{"compound": "ZnInGaO₄", "space_group": "R3m, #160", "system": "In-site Al (Al(In)), modeled as ordered, uncharged defect", "method": "HSE06 (partly with r2SCAN force constants) + T-matrix", "remark": "not checked against measurements; the real, disordered material conducts heat much less well", "lowest resonance frequency in phonon scattering from the phase shifts, including broad resonances [THz]": 4.2}